* Sr4Ir2Ga3 in C2/m, #12: r2SCAN meta-GGA bulk elastic modulus 44 GPa